1. the reaction AlClF* → AlCl* + F* on Al/Ni-terminated NiAl(110): optB88-vdW//rev-vdW-DF2 (remark: the same calculation in rev-vdW-DF2 missed its lab check) E_a from the adsorbed reactant 0.77 eV